compound & case & theory & remark & result \\
\hline
rock-salt AlN doped with 16.7 at.% In (cation basis) & zero pressure, one Al₄₀In₈N₄₈ SQS & HSE06 on r2SCAN+rVV10 geometries & not checked against measurements & highest filled level relative to the wurtzite phase's (aligned at the anions) 0.11 eV; lowest empty level relative to the wurtzite phase's (aligned at the anions) 1.48 eV \\
the gas-phase dissociation Ga(NMe2)2⁺ → Ga(NMe2)⁺ + NMe2 & - & ωB97M-V//ωB97X-D3(BJ) & not checked against measurements & dissociation energy at 0 K 2.12 eV \\